DFT results

* CoAl (Pm-3m, #221), free-standing [100] nanowire (d = 1.74 nm), 60 atoms/cell, cell formula Al30Co30: PBEsol (remark: not checked against measurements) excess energy over the bulk crystal (0 K) 0.446 eV/atom, excess energy per nominal surface area (0 K) 2.77 J/m²